Simulation summary

- ordered Sc0.5In0.5N (#59), at 2 GPa: PBEsol theoretical band gap 1.72 eV